Simulation summary

Within r2SCAN+rVV10, CsGdCdSe3 (Cmcm) is found to have a calculated bandgap of 2.55 eV. Experimentally, it has a band gap of 2.54 eV (single crystal, (001) face).
Within GW (G0W0 from r2SCAN), V2SiO4 (Fd-3m) is found to have a calculated bandgap of 2.38 eV.
Within DFT-HSE06, TlMgAuSe2 (P2/c) is found to have a calculated bandgap of 1.81 eV.
moganite (SiO2) was studied in GW (G0W0 from r2SCAN), where its calculated bandgap equals 9.74 eV. Experimentally, SiO2 (amorphous, fused silica) has a band gap of 8.9 eV.